First-principles data

alpha-GaN, vacancy–germanium defect pair (VGa–GeGa), net spin moment: 3 μB for charge +1, 2 μB for charge 0; DD-r2SCAN (remark: the spin is unsure; such values missed their lab check); full width at half maximum of the emission band at 0 K for hole capture at charge 0 0.40 eV